When Ti substituting for Ta in TaVC2 [R-3m] (1 in 7) is calculated with SevenNet-l3i5 (machine-learned potential), the substitution energy is -0.94 eV.
When a Cl_N center in WC-type NbN [P-6m2, #187] (1 out of 18) is calculated with GGA-PBEsol, the substitution energy is 4.48 eV.
When V substituting for Hf in HfZrS3Te [P3m1] (1 in 4) is calculated with PBE+D3(BJ), the substitution energy is 3.13 eV.
We ran PET-OMat-S (machine-learned potential) on a P_C center (4-fold site) in WSiC2 [P63mc, #186] (1 out of 16) and found that its substitution energy is -0.54 eV.
When a Bi_Sn center in SnSi3 [P21/m, #11] (1 out of 8) is calculated with GGA-PBEsol, the substitution energy is 0.81 eV.
When a Bi_Ge center in rutile GeO2 [P42/mnm, #136] (1 out of 8) is calculated with GGA-PBEsol, the substitution energy is 4.15 eV.
When a P_As center in ThCr2Si2-type BaRu2As2 (1 out of 10) is calculated with r²SCAN (remark: doubtful: it includes the strain energy of another functional's geometry), the substitution energy is -0.64 eV.
When a Te_S center in In2SeS [R3m, #160] (1 out of 7) is calculated with PBE+D3(BJ), the substitution energy is 0.68 eV.
When Al substituting for Ge in Ge [Ia-3] (1 in 32) is calculated with LAK (remark: doubtful: it includes the strain energy of another functional's geometry), the substitution energy is 0.26 eV.
When an In_Sn center in half-Heusler HfNiSn (1 out of 8) is calculated with LDA, the substitution energy is 1.22 eV.
When a Bi_Si center (site 1 of 2) in GeSi5N8 [I-4, #82] (1 out of 10) is calculated with PBE+D3(BJ) (remark: doubtful: it includes the strain energy of another functional's geometry), the substitution energy is 6.43 eV.
We ran LDA on Ge substituting for Bi (site 2 of 2) in PbBi2SnO6 [R3] (1 in 8) and found that its substitution energy is -0.44 eV.
When Li substituting for Na in ilmenite NaBiO3 [R-3] (1 in 6) is calculated with LAK (remark: doubtful: it includes the strain energy of another functional's geometry), the substitution energy is 0.02 eV.
We ran r²SCAN on In substituting for Hg in stannite Cu2HgGeS4 [I-42m] (under +1.5% of biaxial strain in the (001) plane, 1 in 4) and found that its substitution energy is -0.18 eV.
We ran PET-OMAD-S (machine-learned potential) on As substituting for Si (next to 3 Ge, 2 Si and 5 W) in W3GeSi5 [Fmm2] (1 in 15) and found that its substitution energy is 1.00 eV.
We ran GGA-PBEsol on a Sn_Sb center in Ir2SbAsS2 [P21, #4] (1 out of 4) and found that its substitution energy is 0.89 eV.
When N substituting for C (site 1 of 2) in PbC2O4 [P-1] (1 in 8) is calculated with rev-vdW-DF2, the substitution energy is 2.95 eV.
We ran r²SCAN on a P_Cl center (site 2 of 5) in Sc7Cl10 [C2/m, #12] (1 out of 20) (remark: doubtful: it includes the strain energy of another functional's geometry) and found that its substitution energy is 2.74 eV.
When a Co_Cd center in Pd5CdSe [P4/mmm, #123] (1 out of 4) is calculated with PET-OMat-S (machine-learned potential), the substitution energy is 1.76 eV.
We ran PET-MAD-S 1.6 (machine-learned potential) on Te substituting for As (site 1 of 4) in In2AsSb [P4mm] (1 in 8) and found that its substitution energy is -0.14 eV.
When a Mg_Ga center in Ag2Ga2TeSe3 [Fmm2, #42] (1 out of 8) is calculated with PET-OMat-S (machine-learned potential), the substitution energy is -0.92 eV.
When a Si_As center (site 5 of 5) in Ba7Ga4As9 [Pmmn, #59] (1 out of 18) is calculated with GGA-PBE (remark: doubtful: it includes the strain energy of another functional's geometry), the substitution energy is 1.83 eV.
When Ga substituting for Cd in SnCdSe2 [P4/mmm] (1 in 8) is calculated with TPSS (remark: doubtful: it includes the strain energy of another functional's geometry), the substitution energy is 0.12 eV.
We ran PET-OMat-S (machine-learned potential) on an I_Te center (site 3 of 3) in W2SeTe3 [P3m1, #156] (1 out of 12) (remark: doubtful: it includes the strain energy of another functional's geometry) and found that its substitution energy is 0.90 eV.